According to hybrid DFT (HSE06), trigonal AlBN2 (P3m1) (at p = 2.5 GPa) has a calculated band gap of 5.58 eV.
According to MS-PBEl, tetragonal ordered Ta1.5Nb0.5Mo (P4/mmm) has a calculated band gap of 0.00 eV.
According to HSE06+D3(BJ), NbReMo2Se8 (Pmm2) has a calculated band gap of 0.00 eV.
At the r2SCAN+SOC level, tetragonal Ta3Ti3N4 (P4mm) (using the Ta3W3N4 cell parameters) shows a calculated band gap of 0.00 eV.
According to DFT (LDA), rhombohedral YIn3O6 (R3) has a calculated band gap of 1.97 eV.
At the LDA (VWN) level, rhombohedral Zn2InGa3O8 (R-3m) shows a calculated band gap of 2.02 eV.
At the DFT (LDA) level, monoclinic Hg2CdSTe2 (Cm) shows a calculated band gap of 0.00 eV.
According to r2SCAN+rVV10, orthorhombic AuC2N3 (Cmcm) has a calculated band gap of 2.40 eV.